Q: What does r²SCAN give for Ru substituting for Ni at the Σ7 (321)[-111] symmetric tilt grain boundary in CsCl-type NiAl (substituting for Ni 1.2 Å from the boundary plane, one solute atom per 0.92 nm²) (remark: not checked against measurements)?
A: The solute segregation energy, referenced to a substitutional site in bulk NiAl (negative values favour segregation) is -0.11 eV.